Computed values

hybrid DFT (HSE06) predicts that Y_Zr–Hᵢ in ordered Hf₀.₅Zr₀.₅O₂ [No. 7] (polar orthorhombic phase, Hf and Zr in alternate (001) planes, charge -1, spin 1/2, about C1 symmetry, nucleus: O with 1 H at 1.01 Å, 2 Hf at 2.11 to 2.25 Å and 1 Y at 2.36 Å, 3.32 Å from the atom with the most spin) (remark: this charge is never the stable one) has a site-projected net spin of p character (PAW sphere) of 0.052 electrons. r2SCAN + Boltzmann transport with a constant mean free path gives LuPdGe [No. 44] (r2SCAN-relaxed structure, a < c < b) (remark: this method missed its lab check; so anisotropic that a polycrystal's value can lie far from the mean) an ordinary low-field Hall coefficient R_H for B ∥ a at 295 K (negative for electrons) of 1.95 ×10⁻¹⁰ m³/C, an ordinary Hall effect (OHE) coefficient in a weak b-axis magnetic field at 295 K (negative for electrons) of 6.21 ×10⁻¹⁰ m³/C, a R_H (ordinary, B → 0, B ∥ c, T = 295 K, negative if electron-like) of 4.75 ×10⁻¹⁰ m³/C and a direction-averaged ordinary low-field Hall coefficient R_H at 295 K (negative for electrons) of 4.30 ×10⁻¹⁰ m³/C. r2SCAN+rVV10 predicts that a short-circuited Pt(001)/PbZr₀.₅Ti₀.₅O₃(001)/Pt(001) capacitor with a tetragonal P4mm film (16 cation planes thick, ending in (Zr,Ti)O2 below and PbO above, ordered alloy, fcc Pt strained to fit the film, abrupt single-domain model, polarized away from the top interface, planes counted from the interface that the polarization points away from) (remark: not checked against measurements) has a cation ⟨q_Bader⟩ in cation layer 13 of 1.40 e, a cation ⟨q_Bader⟩ in cation layer 14 of 2.46 e, a cation ⟨q_Bader⟩ in cation layer 15 of 1.41 e and a cation ⟨q_Bader⟩ in cation layer 16 of 2.30 e. DD-RSH-CAM gives the C_O defect in cubic CeO₂ (remark: this charge state isn't settled) a nearest-neighbor C-Ce distance (charge state -2) of 2.29 angstrom and a distance of the C atom from the lattice site, charge -2 of 0.00 angstrom. transition-state theory on RPBE//r2SCAN+rVV10 gives the reaction WF6 → WF5* + F* (dissociative adsorption) on bare monoclinic WO3(001) (1.08 nm² cell) (remark: r2SCAN+rVV10 missed its lab check on barriers) a log rate (base 10, s⁻¹ per free site) with the gas at 1 Torr as the initial state, at 100 °C of -18.7, a log rate (base 10, s⁻¹ per free site) with the gas at 1 Torr as the initial state, at 200 °C of -14.8, a log rate (base 10, s⁻¹ per free site) with the gas at 1 Torr as the initial state, at 300 °C of -12.2 and a log rate (base 10, s⁻¹ per free site) with the gas at 1 Torr as the initial state, at 400 °C of -10.3. r2SCAN+rVV10 on r2SCAN geometries predicts that an Pd atom inserted into amorphous Si₃N₄ (averaged over cells with only the lowest-energy site of each counted) (remark: not checked against measurements; a learned potential made the glass; the guest binds to a flaw of the glass in some cells) has a (2+/+) CTL above the VBM of 0.36 eV and a (+/0) CTL above the VBM of 0.71 eV. hybrid DFT (HSE06) gives the Au_Ti defect in tetragonal SrTiO₃ [No. 140] (charge 0, spin 1/2, about C1 symmetry, nucleus: O with 1 Ti at 1.97 Å, 1 Au at 1.99 Å and 3 Sr at 2.59 to 2.91 Å, 1.99 Å from the atom with the most spin) (remark: this charge is never the stable one; some of the distortion may be the host's own) an isotropic ¹⁷O HFCC of -12.6 MHz, a uniaxial hyperfine constant b of the oxygen-17 nucleus (A∥ = a + 2b) of -4.32 MHz, a ¹⁷O NQCC of -8.45 MHz, an electric field gradient asymmetry parameter of 0.01, a Voronoi spin population of the atom of 0.022 electrons and an atomic s spin population ρ_s (PAW sphere) of 0.002 electrons. DFT (r2SCAN) gives an ordered alloy with Sc substituting for 1 of 8 Ga atoms in GaN [No. 186] (B4 parent lattice, cell formula Ga₇ScN₈, cell symmetry P3m1, total charge 0) (remark: good to about 1 Å³) a ΔV per Sc atom vs. the undoped host of 5.7 Å³.